Simulation summary

Formula & Symmetry & System & Theory & Result \\
\hline
WTiSn$_2$S$_8$ & C2/m, #12 & - & WC & electronic density of states near the Fermi level (within about 0.4 eV) 0.427 states/eV per atom \\
VCo6Ge6 & P6/mmm & on the lattice of HfCo6Ge6 & GGA-PBEsol & electronic density of states near the Fermi level (within about 0.4 eV) 0.890 states/eV per atom; spin polarisation in the vicinity of the Fermi level 5.55 %; maximum atom-resolved spin moment 0.944 Bohr magnetons \\
Pt2Al & Pnma & +2.4% biaxial strain in the (010) plane & HSE & electronic density of states near the Fermi level (within about 0.4 eV) 0.265 states/eV per atom \\
VSb3S8 & R-3m & - & vdW-DF & electronic density of states near the Fermi level (within about 0.4 eV) 0.320 states/eV per atom; spin polarisation in the vicinity of the Fermi level 13.50 %; maximum atom-resolved spin moment 1.483 Bohr magnetons \\
CrBi$_4$Te$_7$ & C2/m, #12 & +1.6% (010) biaxial strain, out-of-plane dimension fixed & r²SCAN & electronic density of states near the Fermi level (within about 0.4 eV) 0.170 states/eV per atom; spin polarisation in the vicinity of the Fermi level 84.61 %; maximum atom-resolved spin moment 3.853 Bohr magnetons; ΔE vs. the undeformed cell 2.798 meV atom⁻¹; mean in-plane stress (negative in compression) 0.770 GPa \\
Cd$_3$Mg$_2$Cu$_2$As$_4$ & P$\bar{3}$m1, #164 & - & GGA-PBEsol & electronic density of states near the Fermi level (within about 0.4 eV) 0.202 states/eV per atom \\
PdPtB & P2/m & - & vdW-DF-cx & electronic density of states near the Fermi level (within about 0.4 eV) 0.270 states/eV per atom \\
AgSn$_2$Sb$_3$ & Cm, #8 & - & DFT-LDA & electronic density of states near the Fermi level (within about 0.4 eV) 0.271 states/eV per atom \\